Formula, Space group, System, Functional, Result, expt.
CdMg7S6Se2, P3m1, -, r²SCAN+rVV10, calculated E_g (direct) 2.861 eV, -
monoclinic PbCd4S3Se2, C2/m, -, DFT (r2SCAN), calculated E_g (direct) 1.480 eV, -
Hg2Cd6S7Se, P3m1, +2% biaxial strain in the (11-20) plane, hybrid DFT (HSE06), calculated E_g (direct) 1.129 eV; strain-induced change in total energy 5.018 meV per atom; direction-averaged in-plane stress σ_ip (positive for tension) 1.683 GPa, -
trigonal In7GaSe4S4, P3m1, [0001] axis strained uniaxially by +0.75%, vdW-DF, calculated E_g (direct) 0.806 eV, -
α-quartz GeO2, P3121, -1% uniaxial strain along [0001], DD-r²SCANH, calculated E_g (direct) 7.561 eV, "unstrained GeO2 (hexagonal, quartz type, P3121): band gap 6.6 eV"
tetragonal Pb4CdS3Se2, I4mm, -, hybrid DFT (HSE06), calculated E_g (direct) 1.089 eV, -
orthorhombic Sn2Ge3Se2Te3, Imm2, [001] axis strained uniaxially by +3%, r²SCANh, calculated E_g (direct) 0.473 eV, -
monoclinic SrTiN2O8, C2/c, "(100) biaxial strain, ε = -1.2%", DFT (PBEsol), calculated E_g (direct) 2.242 eV, -
rhombohedral PbZrO3, R-3, [0001] axis strained uniaxially by +0.5%, WC, calculated E_g (direct) 3.525 eV, -
rhombohedral Li2CaPbCl6, R3, "ε = +3% along [0001], all other strain components zero", hybrid DFT (HSE06), calculated E_g (direct) 5.428 eV; strain-induced change in total energy 2.042 meV per atom; longitudinal stress in uniaxial tension (+) or compression (−) 0.676 GPa, -
Ni2In-type SrF2, -, -, B3LYP, calculated E_g (direct) 8.438 eV; median energy of optical excitations 16.06 eV, -
orthorhombic C4H12Si, Pnma, at 2 GPa, r²SCAN+rVV10, calculated E_g (direct) 6.623 eV, -
tetragonal FeSbO4, I41md, -, hybrid DFT (HSE06), calculated E_g (direct) 3.133 eV; max. atomic spin moment m_s 4.171 μ_B, -
triclinic Cs2AlGaC4O12, P-1, -, DFT (PBEsol), calculated E_g (direct) 4.117 eV, -
Cd2Al2Se3Te2, P-3m1, on the lattice of Mg2Al2Se3Te2, r²SCAN+D3(BJ), calculated E_g (direct) 1.392 eV, -
hexagonal W2MoSe6, P-6m2, "(0001) biaxial strain, ε = -1.5%", SCAN, calculated E_g (direct) 1.602 eV, -
Mg2MnN3, P-1, -, DFT (r2SCAN), calculated E_g (direct) 0.773 eV, -
Ba5Bi2OS, P4/mmm, -, hybrid DFT (HSE06), calculated E_g (direct) 1.060 eV; polycrystalline shear modulus in the Voigt-Reuss-Hill approximation 21.60 GPa; VRH Young's modulus 53.94 GPa; elastic modulus C11 67.22 GPa; elastic modulus C12 18.85 GPa; elastic modulus C13 20.41 GPa, -
monoclinic Y3LuC3, Cc, using the LuSc3C3 cell parameters, hybrid DFT (HSE06), calculated E_g (direct) 0.322 eV; hole eff. mass (directional harmonic avg.) 0.090 m_0, -
tetragonal Cs2Ca2AsSb, P4mm, using the Cs2Sr2AsSb cell parameters, DFT (r2SCAN), calculated E_g (direct) 1.702 eV, -
rhombohedral As2O3, R3m, "ε = -3% along [1-100], all other strain components zero", r²SCAN+D3(BJ), calculated E_g (direct) 4.018 eV, "unstrained As2O3 (monoclinic, P21/c): band gap 4.0 eV"
monoclinic Bi2GaS4Cl, C2/m, at 1.5 GPa, hybrid DFT (HSE06), calculated E_g (direct) 2.321 eV, -
monoclinic MgSiO3, P21/c, -, hybrid DFT (HSE06), calculated E_g (direct) 6.747 eV, "MgSiO3 (enstatite, Pbca): band gap 8.8 eV (300 K, normal-incidence specular reflectance)"
orthorhombic Ge3Sn2SeTe4, Imm2, "(001) biaxial strain, ε = +2%", hybrid DFT (HSE06), calculated E_g (direct) 0.341 eV; strain-induced change in total energy 6.691 meV per atom; direction-averaged in-plane stress σ_ip (positive for tension) 1.857 GPa, -